We ran time-dependent LDA on Th4CHS (Imma) and found that its main peak of electron energy loss by TDDFT is 28.7 eV.

When Re2RuOs (P-6m2) is calculated with time-dependent r²SCAN, the main peak of electron energy loss by TDDFT is 29.8 eV.

We ran time-dependent r²SCAN on V3S5 (C2/m) and found that its main peak of electron energy loss by TDDFT is 21.9 eV.

We ran time-dependent r²SCAN on CoSi3 (Im-3) and found that its main peak of electron energy loss by TDDFT is 18.6 eV.

We ran time-dependent r²SCAN on Be2Si8C9 (P-4m2) and found that its main peak of electron energy loss by TDDFT is 22.6 eV.

We ran time-dependent r²SCAN on Mn2CoB2 (Cmmm) and found that its main peak of electron energy loss by TDDFT is 24.6 eV.

When RuAs (P63/mmc) is calculated with time-dependent r²SCAN, the main peak of electron energy loss by TDDFT is 23.7 eV.

We ran time-dependent LDA on Tc2N (P63/mmc) and found that its main peak of electron energy loss by TDDFT is 29.7 eV.

When Re14RuOs (P3m1) is calculated with time-dependent r²SCAN, the main peak of electron energy loss by TDDFT is 28.8 eV.

We ran time-dependent LDA on Li2Th2Si3 (Cmcm) and found that its main peak of electron energy loss by TDDFT is 15.3 eV.

We ran time-dependent r²SCAN on MoOsB4 (Pmma) and found that its main peak of electron energy loss by TDDFT is 26.7 eV.

When MoRe3B4 (P-3m1) is calculated with time-dependent r²SCAN, the main peak of electron energy loss by TDDFT is 27.0 eV.